r2SCAN+rVV10 run on Ba4 S11 Sb2 Si1 in Cmc21 finished: energy above hull = 0.0 meV/atom, cohesive energy = 4.39 eV/atom, density = 4.15 g/cm³, formation energy with spin-orbit coupling = -1.434 eV/atom